DFT results

monoclinic Rb3Ce2MgS6 (C2/m) | DFT-HSE06 | sizes of the largest moments within atomic spheres (Ce): 0.99 μB
Tl2NiI2Cl2 (Fmmm) | DFT-HSE06 | sizes of the largest moments within atomic spheres (Ni): 1.64 μB
TlV2Cl8 (C2/m) | DFT-HSE06 | sizes of the largest moments within atomic spheres (V): 1.69 μB
tetragonal CdPa4O10 (I4/m) | DFT-HSE06 | sizes of the largest moments within atomic spheres (Pa): 0.59 μB
orthorhombic LiNiRhO4 (Imma) | DFT-HSE06 | sizes of the largest moments within atomic spheres (Ni): 1.07 μB | sizes of the largest moments within atomic spheres (Rh): 0.66 μB | sizes of the largest moments within atomic spheres (O): 0.11 μB
monoclinic KNiCoF6 (C2) | DFT-HSE06 | sizes of the largest moments within atomic spheres (Co): 3.21 μB | sizes of the largest moments within atomic spheres (Ni): 1.76 μB | sizes of the largest moments within atomic spheres (F): 0.14 μB
rhombohedral K4Ce3AgS8 (R-3m) | DFT-HSE06 | sizes of the largest moments within atomic spheres (Ce): 0.99 μB
monoclinic RbCdFe2Cl8 (C2/m) | DFT-HSE06 | sizes of the largest moments within atomic spheres (Fe): 4.06 μB | sizes of the largest moments within atomic spheres (Cl): 0.19 μB
tetragonal CoPa4O10 (I4/m) | DFT-HSE06 | sizes of the largest moments within atomic spheres (Co): 2.77 μB | sizes of the largest moments within atomic spheres (Pa): 0.64 μB
Pt3GaO8 (R-3m) | DFT-HSE06 | sizes of the largest moments within atomic spheres (Pt): 0.20 μB | sizes of the largest moments within atomic spheres (O): 0.14 μB
monoclinic SnSb3(PO4)4 (Pm) | DFT-HSE06 | sizes of the largest moments within atomic spheres (Sn): 0.12 μB
trigonal BaPtIO6 (P312) | DFT-HSE06 | sizes of the largest moments within atomic spheres (O): 0.13 μB
hollandite KCr4O8 | DFT-HSE06 | sizes of the largest moments within atomic spheres (Cr): 2.27 μB | sizes of the largest moments within atomic spheres (O): 0.30 μB
monoclinic TbVO3 (P21/c) | DFT-HSE06 (remark: 4f moments left out) | sizes of the largest moments within atomic spheres (V): 1.50 μB; vs measured: TbVO3 (Pnma): ordered moment 1.3 μB (for V, 4.2 K)
MnCr2SbO8 (Cmmm) | DFT-HSE06 | sizes of the largest moments within atomic spheres (Mn): 2.66 μB | sizes of the largest moments within atomic spheres (Cr): 2.31 μB | sizes of the largest moments within atomic spheres (O): 0.31 μB
SrAlIrO6 (P312) | DFT-HSE06 | sizes of the largest moments within atomic spheres (Ir): 0.75 μB | sizes of the largest moments within atomic spheres (O): 0.22 μB
rhombohedral KTeF6 (R-3m) | DFT-HSE06 | sizes of the largest moments within atomic spheres (Te): 0.15 μB | sizes of the largest moments within atomic spheres (F): 0.12 μB
rhombohedral Fe3S8 (R-3) | DFT-HSE06 | sizes of the largest moments within atomic spheres (Fe): 1.10 μB
Rb3Li2AgF9 (P-3m1) | DFT-HSE06 | sizes of the largest moments within atomic spheres (Ag): 0.43 μB | sizes of the largest moments within atomic spheres (F): 0.16 μB
LiTi2Br8 (C2/m) | DFT-HSE06 | sizes of the largest moments within atomic spheres (Ti): 0.83 μB
monoclinic K3TiV2O8 (C2/m) | DFT-HSE06 | sizes of the largest moments within atomic spheres (Ti): 0.64 μB
rhombohedral Ba3NiO4 (R-3) | DFT-HSE06 | sizes of the largest moments within atomic spheres (Ni): 1.50 μB | sizes of the largest moments within atomic spheres (O): 0.13 μB
MnRhSbO6 (C2/c) | DFT-HSE06 | sizes of the largest moments within atomic spheres (Mn): 3.46 μB | sizes of the largest moments within atomic spheres (Rh): 0.53 μB
tetragonal MgPtTaO6 (P42nm) | DFT-HSE06 | sizes of the largest moments within atomic spheres (Pt): 0.37 μB | sizes of the largest moments within atomic spheres (O): 0.12 μB
TlBaFe2Cl8 (C2/m) | DFT-HSE06 | sizes of the largest moments within atomic spheres (Fe): 4.06 μB | sizes of the largest moments within atomic spheres (Cl): 0.20 μB
Cr3(PO4)4 (Cccm) | DFT-HSE06 | sizes of the largest moments within atomic spheres (Cr): 2.53 μB | sizes of the largest moments within atomic spheres (O): 0.37 μB
trigonal BaBiPtO6 (P312) | DFT-HSE06 | sizes of the largest moments within atomic spheres (Pt): 0.40 μB | sizes of the largest moments within atomic spheres (O): 0.21 μB
triclinic FrCuMnF6 (P-1) | DFT-HSE06 | sizes of the largest moments within atomic spheres (Mn): 3.33 μB | sizes of the largest moments within atomic spheres (Cu): 0.82 μB
monoclinic BaLaCr2O8 (C2) | DFT-HSE06 | sizes of the largest moments within atomic spheres (Cr): 0.78 μB
monoclinic SmVO3 (P21/c) | DFT-HSE06 (remark: 4f moments left out) | sizes of the largest moments within atomic spheres (V): 1.50 μB
trigonal SrInIrO6 (P-31c) | DFT-HSE06 | sizes of the largest moments within atomic spheres (Ir): 0.76 μB
trigonal Cs2LiMnBr6 (P-3m1) | DFT-HSE06 | sizes of the largest moments within atomic spheres (Mn): 4.18 μB